Calculations on Sc2Ba3H6O3 (R-3c) with r2SCAN yield a theoretical E_gap of 2.74 eV.

With r2SCAN, we obtain for Cu6GaGe (P4/mmm) a shear elastic modulus of 52 GPa and a Young's modulus of 138 GPa.